First-principles data

Crystal  Symmetry  System  Functional  Result
orthorhombic BaPtAu<sub>4</sub> intermetallic  No. 65  -  LAK  density of states within about 0.2 eV of the Fermi level 0.274 states/eV per atom
AuNTi3  Pm-3m, no. 221  +3% biaxial (001) strain at constant perpendicular cell length  LDA  density of states within about 0.2 eV of the Fermi level 1.143 states/eV per atom; largest spin moment on one atom 0.000 μB
AgCuAl2  R3m  -  GGA-PBEsol  density of states within about 0.2 eV of the Fermi level 0.370 states/eV per atom; shear modulus (Hill average) 35.31 GPa; Young's modulus (Hill average) 95.90 GPa; elastic constant C11 148.8 GPa; elastic constant C12 97.64 GPa; elastic constant C13 75.58 GPa
tetragonal dihafnium nitride (Hf<sub>2</sub>N)  No. 141  fixed Ti<sub>2</sub>N cell  r²SCAN  density of states within about 0.2 eV of the Fermi level 0.354 states/eV per atom
tetragonal CoNi<sub>2</sub>Ga intermetallic  No. 123  fixed PtNi<sub>2</sub>Ga cell  LDA  density of states within about 0.2 eV of the Fermi level 1.272 states/eV per atom; mean Fermi velocity 1.823 10⁵ m/s; spin polarisation near the Fermi level -73.05 %; largest spin moment on one atom 1.250 μB
cubic chromium monocarbide (CrC)  No. 225  under biaxial strain of -0.8% in the (110) plane  WC  density of states within about 0.2 eV of the Fermi level 1.043 states/eV per atom; mean Fermi velocity 2.479 10⁵ m/s; spin polarisation near the Fermi level 51.47 %; largest spin moment on one atom 1.315 μB
hexagonal gold yttrium oxide AuYO<sub>2</sub>  No. 194  -  GGA-PBEsol  density of states within about 0.2 eV of the Fermi level 0.131 states/eV per atom
rhombohedral BaIr<sub>2</sub>Pd intermetallic  No. 160  -  MVS  density of states within about 0.2 eV of the Fermi level 0.828 states/eV per atom; mean Fermi velocity 2.692 10⁵ m/s
hexagonal TaNbCN  No. 186  -  MS1  density of states within about 0.2 eV of the Fermi level 0.282 states/eV per atom
TiTe2  P63mc  +3% biaxial strain in the (0001) plane  r²SCAN+D3(BJ)  density of states within about 0.2 eV of the Fermi level 0.460 states/eV per atom; energy relative to the unstrained cell 11.74 meV/atom; mean in-plane stress, positive in tension 2.314 GPa
L12 AuPd3  Pm-3m  -  AM05  density of states within about 0.2 eV of the Fermi level 1.346 states/eV per atom; mean Fermi velocity 2.848 10⁵ m/s
cubic yttrium zirconium fluoride YZrF<sub>6</sub>  No. 225  +0.5% strain applied along the [110] axis  r²SCAN+rVV10  density of states within about 0.2 eV of the Fermi level 0.959 states/eV per atom; energy relative to the unstrained cell -0.032 meV/atom; uniaxial stress, positive in tension -0.097 GPa
trigonal hafnium titanium molybdenum nitride HfTi<sub>2</sub>MoN<sub>4</sub>  No. 156  -  r²SCAN  density of states within about 0.2 eV of the Fermi level 0.545 states/eV per atom
hexagonal Fe<sub>3</sub>Sn<sub>2</sub>Pb intermetallic  No. 187  -  LDA  density of states within about 0.2 eV of the Fermi level 0.862 states/eV per atom; spin polarisation near the Fermi level -24.83 %; largest spin moment on one atom 2.199 μB
WRuCoNi  Pmmm  +3% biaxial strain in the (001) plane, other dimensions held  r²SCAN  density of states within about 0.2 eV of the Fermi level 0.688 states/eV per atom; mean Fermi velocity 3.486 10⁵ m/s; spin polarisation near the Fermi level 23.08 %; largest spin moment on one atom 1.492 μB; energy relative to the unstrained cell 40.02 meV/atom; mean in-plane stress, positive in tension 15.65 GPa
orthorhombic molybdenum titanium silicide Mo<sub>2</sub>TiSi<sub>3</sub>  No. 38  +1.5% [010] uniaxial strain, lateral dimensions fixed  HSE  density of states within about 0.2 eV of the Fermi level 0.079 states/eV per atom; energy relative to the unstrained cell 3.732 meV/atom; uniaxial stress, positive in tension 5.563 GPa